Computed values

Task: estimate the HSE06 result for TiTe3Se (Ama2).
Answer: formation energy -0.53 eV per atom

Task: estimate the SCAN+rVV10 result for CoZn (Pmmn) (remark: doubtful: it relaxed to a cell whose proportions differ from the given one's by over 8%).
Answer: density of states within about 0.2 eV of the Fermi level 0.480 states/eV per atom, mean Fermi velocity 4.561 10⁵ m/s, spin polarisation near the Fermi level -22.58 % and largest spin moment on one atom 1.482 μB